Calculated properties

Y4AgZn [No. 123], neutral Y on the Zn site, supercell size: 24 atoms, reference: pure elements
functional: r2SCAN meta-GGA
formation energy: 1.92 eV

LaY3As4 [No. 65], neutral As vacancy (next to 2 La and 4 Y), supercell size: 48 atoms, reference: pure elements
functional: PET-OMAD-S (machine-learned potential)
formation energy: 2.94 eV

ordered GaP0.5Sb0.5 [No. 1], neutral Ga vacancy (site 3 of 4), supercell size: 32 atoms, reference: pure elements
functional: DFT-LDA
remark: doubtful: it includes the strain energy of another functional's geometry
formation energy: 2.27 eV

MnAl5 [No. 11], neutral Al self-interstitial, 36-site supercell, μ_Al at the Al-rich limit
functional: SevenNet-l3i5 (machine-learned potential)
remark: doubtful: it relaxed to a cell whose proportions differ from the given one's by over 8%
formation energy: 1.89 eV

ordered Ga0.5Al0.5Sb [No. 115], neutral Sb vacancy (next to 2 Al and 2 Ga), supercell size: 48 atoms, reference: pure elements
functional: PBEsol+D3
remark: doubtful: it includes the strain energy of another functional's geometry
formation energy: 3.34 eV

Ir5AuZn6 [No. 71], neutral Au on the Ir site (site 1 of 3), supercell size: 24 atoms, reference: pure elements
functional: SevenNet-l3i5 (machine-learned potential)
formation energy: -0.10 eV

CdZn5S5Se [No. 8], neutral Zn vacancy (site 2 of 5), supercell size: 36 atoms, reference: pure elements
functional: HSE06 hybrid DFT
remark: doubtful: it includes the strain energy of another functional's geometry
formation energy: 5.18 eV

La3IrAu [No. 63], neutral Ir vacancy, supercell size: 30 atoms, reference: pure elements
functional: HSE06 hybrid DFT
remark: doubtful: it includes the strain energy of another functional's geometry
formation energy: 2.37 eV

TaNi4P2 [No. 136], neutral Ni vacancy, supercell size: 28 atoms, reference: pure elements
functional: DFT (PBEsol)
formation energy: 0.98 eV

La2Pd3Ge5 [No. 15], neutral Ge self-interstitial, supercell size: 40 atoms, reference: pure elements
functional: r2SCAN meta-GGA
formation energy: 3.17 eV

Rb2LiLuCl6 [No. 225], neutral Cl vacancy, supercell size: 40 atoms, reference: pure elements
functional: DFT (PBEsol)
formation energy: 4.48 eV

TaNb2CN2 [No. 156], neutral Nb on the Ta site (site 2 of 2), supercell size: 48 atoms, reference: pure elements
functional: r2SCAN meta-GGA
formation energy: -0.06 eV